First-principles data

Within RPBE//rev-vdW-DF2, the elementary step OSiO* + * → SiO* + O* on RuAl(100) with Al termination (remark: not checked against measurements) is found to have a ΔE_rxn (species adsorbed separately) of 0.91 eV.

Within rev-vdW-DF2//r²SCAN+rVV10, the reaction [C6H5N]H* + MoF6 → [C6H5N]MoF5* + HF at a full inhibitor layer of aniline (bound by aniline → C6H6N* + ½ H2; 4.5 per nm²), less one molecule per cell, on bare TiN(100) (1.78 nm² cell) (remark: not checked against measurements) is found to have an energy of the separated products relative to the separated reactants of -1.93 eV.

the ε-TaN(10-11) surface reaction Ta(CH3)3(NH2)Cl2(ad) + H(ad) → Ta(CH3)2(NH2)Cl2(ad) + CH4(ad) (N termination) was studied in optB88-vdW//rev-vdW-DF2 (remark: this method puts whole depositions too far uphill; a bond is so stretched that an adsorbate may be little more than its pieces; a pose with a barely broken bond is lower), where its ΔE_rxn (species adsorbed separately) equals -1.69 eV.

Within optB88-vdW//rev-vdW-DF2, the reaction CHCCH* → CHC* + CH* on Rh(211) (remark: not checked against measurements) is found to have a ΔE_rxn (species adsorbed separately) of -0.55 eV.

Within rev-vdW-DF2, decomposition of adsorbed CH2C(O)CHC(C)O to adsorbed CH2C(O)CHCO and adsorbed atomic carbon on the Ru(10-11) surface (remark: not checked against measurements) is found to have a ΔE_rxn (species adsorbed separately) of -0.92 eV.

Within r²SCAN+rVV10, the reaction O-H* + HfCl4 → O-HfCl3* + HCl at a full inhibitor layer of butanethiol (bound by BuSH + OH* → C4H9S* + H2O; 3.3 per nm²) on amorphous HfO2 with 6.7 OH per nm² (1.19 nm² cell) (remark: not checked against measurements; one patch of a glass that a learned potential made) is found to have an energy of the separated products relative to the separated reactants of -0.65 eV.

The etch step (*N)2(*NCl)GaCl → the surface without it + GaCl(g) (GaCl leaving; once the site has reacted with 1 Cl2) on GaN(10-10) (clean surface) (0.99 nm² surface cell) was studied in rev-vdW-DF2//r²SCAN+rVV10 (remark: not checked against measurements; it's only for a move to another site; the product is barely a minimum), where its reaction energy (to the adsorbed products, before desorption) equals 3.15 eV.

Within rev-vdW-DF2//r²SCAN+rVV10, the reaction Ru(tmm)(CO)3 → C7H5O3Ru* + H* (by C-H scission; Ru(tmm)(CO)3 = tricarbonyl(trimethylenemethane)ruthenium) at a full inhibitor layer of butanethiol (bound by BuSH → C4H9* + S* + ½ H2; 2.7 per nm²) on bare W(110) (1.48 nm² cell) (remark: not checked against measurements; the inhibitors move aside, over an unknown barrier) is found to have a reaction energy to the adsorbed products, relative to the separated reactants of -0.11 eV.